compound; system; functional; remark; segregation energy from substitutional solution in the Al3Sc bulk (negative when the solute is bound) [eV]
Ti occupying a Sc site at the coincidence-site-lattice Σ3 (112)[1-10] symmetric tilt boundary in L1_2 Al3Sc; substituting for Sc 3.4 Å from the boundary plane, one solute atom per 1.64 nm²; r2SCAN meta-GGA; not checked against measurements; 0.01